Within PET-MAD-S 1.6+D3(BJ) (machine-learned potential), Na3LiH4 (Pm-3m) is found to have a bulk modulus of 25 GPa.